DFT results

Calculations on monoclinic MgNb2O6 (P21/c, monoclinic) with r2SCAN yield a splitting of the top two valence bands of 0.00 eV. Calculations on tetragonal RbInTe2 (I4/mcm, tetragonal) with r²SCAN+rVV10 yield a splitting of the top two valence bands of 0.00 eV. Calculations on rhombohedral MgSeO3·6H2O (R3, rhombohedral) with r²SCAN+rVV10 yield a splitting of the top two valence bands of 0.41 eV. Calculations on SrAl2Te4 (P4/nbm) with r²SCAN+rVV10 yield a splitting of the top two valence bands of 0.00 eV. Calculations on monoclinic C8H8O3S (P21/c, monoclinic) with r²SCAN+rVV10 yield a splitting of the top two valence bands of 0.00 eV. With r²SCAN+rVV10, we obtain for monoclinic Na2Tl3GaBr6 (C2/m, monoclinic) a splitting of the top two valence bands of 0.85 eV. With r²SCAN+rVV10, we obtain for orthorhombic K2LiAgTe2 (Ibam, orthorhombic) a splitting of the top two valence bands of 0.04 eV. With r²SCAN+rVV10, we obtain for trigonal Tm2CBrCl (P3m1, trigonal) a splitting of the top two valence bands of 0.00 eV. Calculations on monoclinic CaTaO2N (P21/c, monoclinic) with r2SCAN yield a splitting of the top two valence bands of 0.00 eV. With r²SCAN+rVV10, we obtain for tetragonal Ba4PdP2 (I-42d, tetragonal) a splitting of the top two valence bands of 0.16 eV. With r²SCAN+rVV10, we obtain for orthorhombic C5H6N2O2 (Ibam, orthorhombic) a splitting of the top two valence bands of 0.02 eV. Calculations on AlVO4 (P2/c) with r2SCAN yield a splitting of the top two valence bands of 0.14 eV. With r2SCAN, we obtain for LiCu3S2 (Ibam) a splitting of the top two valence bands of 0.06 eV. With r²SCAN+rVV10, we obtain for C2HCsN8 (Pc) a splitting of the top two valence bands of 0.00 eV. Calculations on orthorhombic Ba2GeS4 (Pnma, orthorhombic) with r²SCAN+rVV10 yield a splitting of the top two valence bands of 0.00 eV. Calculations on monoclinic K2GeSi6O15 (Cc, monoclinic) with r2SCAN yield a splitting of the top two valence bands of 0.00 eV.